At the PBEsol at r2SCAN's lattice level, Mg on Si's site next to Mg on Si's site in β-Si3N4 (space group P63/m) (charge -2, C1 symmetry) (remark: the defect has a further local mode, which wasn't calculated; further local modes may be missing) shows an average distance between the defect Mg atom and 3 neighboring N atoms of 1.926 Å.